vdW-DF-cx gives MgScPd6 (P4/mmm) an electronic DOS in a window of about ±0.4 eV centered on the Fermi energy of 0.811 states/eV per atom.
DFT (r2SCAN) gives the (11-20) surface plane of HgGa4P4Se (R3m) (film thickness 3.9 Å) an electron affinity χ of 3.85 eV.
HSE06+BSE gives CaHF (Pmc21) a binding energy E_b of the lowest-energy direct exciton of 1.005 eV, an excitation energy of the lowest-lying bright excitonic state of 4.803 eV and a refractive index at 589 nm including excitonic effects of 1.926.
TM gives the (110) surface plane of RbAg3Te2 (C2/m) (film thickness 13.0 Å) a computed energy gap of 0.88 eV.